Calculations on an O vacancy near the interface of ZrO2/SiO2 on Si(001) (3.7 Å into the amorphous ZrO2 from interface 3, the second interface of SiO2 with ZrO2, at a site bonded to 3 Zr) with HSE06 (remark: one site in one model; a metastable level; a lower structure may be missing; this method missed its lab check; includes rebonding) yield an unrelaxed charge transition level (+2 → +1, initial-state geometry) with respect to the valence band top of Si of 2.02 eV, a structural relaxation energy after vertical charging, q = +2 to q = +1 of 1.41 eV and a mass-weighted displacement ΔQ between charge states +2 and +1 of 13.8 amu^½ Å.

With HSE06, we obtain for an O vacancy near the interface of Al2O3/SiO2 on Si(001) (1.4 Å into the amorphous SiO2 from interface 4, the lower (001) face of Si against SiO2, at a site bonded to 2 Si) (remark: one site in one model; one charge is only metastable; this method missed its lab check) an unrelaxed charge transition level (+1 → 0, initial-state geometry) with respect to the valence band top of Si of 0.67 eV, a structural relaxation energy after vertical charging, q = +1 to q = 0 of 1.22 eV and a mass-weighted displacement ΔQ between charge states +1 and 0 of 12.2 amu^½ Å.

With HSE06, we obtain for a silicon monovacancy near the interface of HfO2 with the (001) face of silicon (0.3 Å into the Si from interface 2, the lower (001) face of Si against HfO2, at a site bonded to 2 O + 2 Si) (remark: one site in one model; one charge is only metastable; includes a wider rearrangement of the stack; not converged with the cell's size; this method missed its lab check; includes rebonding) an unrelaxed charge transition level (-3 → -2, initial-state geometry) with respect to the valence band top of Si of 0.94 eV, a structural relaxation energy after vertical charging, q = -3 to q = -2 of 1.18 eV and a mass-weighted displacement ΔQ between charge states -2 and -3 of 22.8 amu^½ Å.

Calculations on interstitial B in the Si4O5N2/Si(001) interface region (0.5 Å into the amorphous Si4O5N2 from interface 2, bonded to 1 O + 2 Si at charge +1, bonded to 1 N + 1 O + 1 Si at charge -1) with HSE06 (remark: one site in one model; a metastable level; includes a wider rearrangement of the stack; this method missed its lab check; includes rebonding) yield an unrelaxed charge transition level (-1 → 0, initial-state geometry) with respect to the valence band top of Si of 0.01 eV, a structural relaxation energy after vertical charging, q = -1 to q = 0 of 0.94 eV and a mass-weighted displacement ΔQ between charge states 0 and -1 of 5.8 amu^½ Å.